Computed values

With transition-state theory on r2SCAN+rVV10, we obtain for the reaction O-H* + Si(nPr)Cl3 → O-Si(nPr)Cl2* + HCl (Si(nPr)Cl3 = trichloro(propyl)silane) on amorphous Al2O3 with 7.2 OH/nm² (1.11 nm² cell, gas at 10 Pa) (remark: this method missed its lab check on sticking probabilities; one patch of a glass that a learned potential made; other bonds change too; the slab has a lower form) a log10 of the reverse rate constant in s⁻¹ (250 °C) of 4.3 and a log10 of the reaction probability per collision (250 °C) of -0.1.
With transition-state theory on r2SCAN+rVV10, we obtain for the reaction MoCl5 → MoCl5* (between the inhibitors) at a full inhibitor layer of acetylacetone (enol) (bound by Hacac → C5H7O2* + ½ H2; 2.7 per nm²) on clean Co(0001) surface (1.47 nm² cell, gas at 10 Pa) (remark: not checked against measurements; each molecule is taken to wait as the bound ion; from a constrained structure, not a true saddle; other bonds change too; the inhibitors move aside, over an unknown barrier; the top may be a constrained point on the way into the layer; with estimated vibrations) a log10 of the reverse rate constant in s⁻¹ (400 °C) of 2.6.
With transition-state theory on ωB97M-V//r2SCAN+rVV10, we obtain for the reaction NH2* + FC6H4NH2 → C6H5FN* + NH3 on amorphous Si3N4, surface groups: 4.3 NH2/nm² + 4.3 NH/nm² (1.16 nm² cell, gas at 10 Pa) (remark: r2SCAN+rVV10 missed its lab check on sticking probabilities; its edge-sharing tetrahedra may be unusually reactive; one patch of a glass that a learned potential made; the slab has a lower form; with estimated vibrations) a log10 of the reverse rate constant in s⁻¹ (250 °C) of -5.1 and a log10 of the reaction probability per collision (250 °C) of -15.9.
With transition-state theory on r2SCAN+rVV10, we obtain for the reaction MoO2Cl2 → MoOCl2* + O* at a full inhibitor layer of HCOOH (bound by HCOOH → CHO2* + ½ H2; 7.2 per nm²) on clean Mo(110) surface (1.54 nm² cell, gas at 10 Pa) (remark: not checked against measurements; from a constrained structure, not a true saddle; with estimated vibrations) a log10 of the reverse rate constant in s⁻¹ (400 °C) of 9.5.